Simulation summary

Formula & Symmetry & Functional & Mixing energy relative to CoPt4 and IrPt4 in the I4/m structure [meV atom⁻¹] & Isotropic Poisson ratio (VRH) & Polycrystalline P-wave velocity [km s⁻¹] & Isotropic aggregate V_S [km s⁻¹] & Debye temperature from elastic constants [K] \\
\hline
tetragonal Pt8IrCo & P4/m, no. 83 & PBEsol & -4.787 & 0.335 & 4.572 & 2.276 & 311.4 \\